{"formula": "corundum-type In2O3", "case": "W dopant on an In site (WIn), site fraction 1/12", "xc": "DFT-r2SCAN", "remark": "doubtful", "substitution energy [eV]": 1.8}
{"formula": "SnSiO4", "sg": "P2_1/c", "xc": "DFT-PBEsol", "static dielectric constant": 15}
{"formula": "Ag3ClBr2", "sg": "P-3m1", "case": "Mg dopant on an Ag site (MgAg) (next to 3 Br and 3 Cl), site fraction 1/12", "xc": "DFT-PBE", "lattice constant a [Å]": 4.115, "lattice constant c [Å]": 9.931, "mean distance from the doped site to its 6 nearest neighbours [Å]": 2.672, "change in volume per atom [%]": 1.303}
{"formula": "Ga3Al2As4Sb", "sg": "Cm", "xc": "DFT-HSE06", "theoretical widest gap near the Fermi level [eV]": 0.461, "theoretical gap between filled and empty levels [eV]": 0.461}
{"formula": "YSc5N6", "sg": "P-3m1", "case": "neutral vacancy on the Sc sublattice (VSc) (site 3 of 3), 36-atom supercell", "xc": "DFT (LDA)", "mean outward shift of the defect site's first shell of neighbours [Å]": 0.163, "largest shift of a host atom [Å]": 0.165}
{"formula": "TiSe", "sg": "Pnma", "case": "neutral Ti-on-Se antisite (TiSe), Se-rich limit, 32-atom supercell", "xc": "DFT-PBEsol", "formation energy [eV]": 7.4}
{"formula": "ScIn3Al2N6", "sg": "P3m1", "case": "neutral vacancy on the N sublattice (VN) (site 2 of 6), 36-atom supercell", "xc": "DFT-PBEsol", "theoretical widest gap near the Fermi level [eV]": 0.823, "theoretical gap between filled and empty levels [eV]": 0.000}
{"formula": "CoSbS", "sg": "P2_13", "case": "(001)-oriented surface, 5.8 Å thin film", "xc": "DFT-PBEsol", "mean distance to the nearest neighbour [Å]": 2.251, "distance between the film's outermost nuclei [Å]": 3.974, "shortest distance between two atoms [Å]": 2.137}
{"formula": "SnSi2", "sg": "I4_1/amd", "case": "(100)-oriented surface, H-capped slab of thickness 8.2 Å", "xc": "WC", "electron affinity [eV]": 3.7}
{"formula": "B-Ta2O5", "case": "N dopant on an O site (NO) (site 1 of 3), 10% N doping", "xc": "r2SCAN+rVV10", "net spin moment of the cell [μB]": 1, "largest spin moment on one atom [μB]": 0.543}
{"formula": "TaAsP", "sg": "C2/m", "case": "(100)-oriented surface, 8.0 Å thin film", "xc": "DFT-r2SCAN", "remark": "doubtful: it includes the strain energy of another functional's geometry", "surface energy [J/m2]": 1.5}
{"formula": "ZnSnAsP", "sg": "Cc", "case": "(010)-oriented surface, 12.2 Å thin film", "xc": "r2SCAN+rVV10", "ionization potential [eV]": 5.2}
{"formula": "In4As2PSb", "sg": "P-42m", "xc": "DFT (LDA)", "longitudinal speed of sound in a polycrystal [km/s]": 4.088, "transverse speed of sound in a polycrystal [km/s]": 2.179, "elastic Debye temperature [K]": 237.6}
{"formula": "NiCu2", "sg": "Fm-3m", "xc": "r2SCAN+rVV10", "volume [Å³/atom]": 13}
{"formula": "Sn2SiGe3", "sg": "P3m1", "case": "(11-20)-oriented surface, H-capped slab of thickness 8.4 Å", "xc": "MACE-MPA-0 (machine-learned potential)", "surface energy relative to the bulk and H2 molecules [J/m²]": 0.243}
{"formula": "MoCo3", "sg": "Pm-3m", "case": "(111) surface, 6.1 Å film", "xc": "DFT-PBE", "density of states within about 0.2 eV of the Fermi level [states/eV per atom]": 1.270, "spin polarisation near the Fermi level [%]": -29.80, "largest spin moment on one atom [μB]": 0.621}
{"formula": "CoNiSi", "sg": "F-43m", "case": "(110) surface, 5.7 Å film", "xc": "DFT-PBE", "mean distance to the nearest neighbour [Å]": 2.288, "distance between the film's outermost nuclei [Å]": 3.996, "shortest distance between two atoms [Å]": 2.246}
{"formula": "YSc4InN6", "sg": "C2", "xc": "DFT-PBE", "lattice constant a [Å]": 5.652, "lattice constant b [Å]": 9.783, "lattice constant c [Å]": 5.663}
{"formula": "lacunar spinel GaTa4Se8", "case": "Nb dopant on a Ta site (NbTa), 25% Nb doping", "xc": "DFT-r2SCAN", "remark": "doubtful", "density of states within about 0.4 eV of the Fermi level [states/eV per atom]": 0.369}
{"formula": "Bi2Sb2SeTe5", "sg": "P1", "case": "neutral Te-on-Sb antisite (next to 1 Se and 5 Te), 30-atom cell, from the pure elements", "xc": "r2SCAN+D3(BJ)", "formation energy [eV]": 1.2}
{"formula": "Mg2SiGeO6", "sg": "Cm", "xc": "MACE-MPA-0 (machine-learned potential)", "formation energy [eV/atom]": -2.6}
{"formula": "Sc4SSe3Te2", "case": "2D form", "xc": "DFT (LDA)", "ionization potential [eV]": 5.7}
{"formula": "HfPdSi", "case": "thin film exposing the (001) face, approximately 11 Å thick", "xc": "DFT-r2SCAN", "work function [eV]": 3.9}
{"formula": "Nb4AlC3 MAX phase", "case": "Si dopant on an Al site (SiAl), 25% Si doping", "xc": "vdW-DF-cx", "density of states within about 0.4 eV of the Fermi level [states/eV per atom]": 0.338}
{"formula": "GeSe2", "sg": "I-42d", "case": "(110)-oriented surface, 15.0 Å thin film", "xc": "DFT-PBE", "ionization potential [eV]": 6.1}
{"formula": "MoReS2Se2", "sg": "P2_1/m", "xc": "PBE+D3(BJ)", "volume [Å³/atom]": 18}
{"formula": "InGa2AlO6", "sg": "Cm", "xc": "SevenNet-0 (machine-learned potential)", "volume [Å³/atom]": 11}
{"formula": "CdHgSeTe", "sg": "R3m", "case": "(11-20)-oriented surface, 8.9 Å thin film", "xc": "HSE06+D3(BJ)", "electron affinity [eV]": 4.2}
{"formula": "Y2Hf2ZrTi3", "sg": "Fmm2", "xc": "PET-OMat-S (machine-learned potential)", "formation energy [eV/atom]": 0.2}
{"formula": "B20 NiSi", "sg": "P2_13", "xc": "DFT-r2SCAN", "density of states within about 0.4 eV of the Fermi level [states/eV per atom]": 0.320}
{"formula": "Nb3CN2", "sg": "P-6m2", "xc": "MACE-MPA-0 (machine-learned potential)", "shear modulus (Hill average) [GPa]": 120.8, "Young's modulus (Hill average) [GPa]": 323.5, "elastic constant C11 [GPa]": 528.9, "elastic constant C12 [GPa]": 251.3, "elastic constant C13 [GPa]": 211.1, "elastic constant C33 [GPa]": 622.2}
{"formula": "Pb2SSe", "sg": "R-3m", "case": "(11-20) surface, 6.5 Å film", "xc": "DFT-PBEsol", "remark": "doubtful: it includes the strain energy of another functional's geometry", "surface energy [J/m2]": 0.6}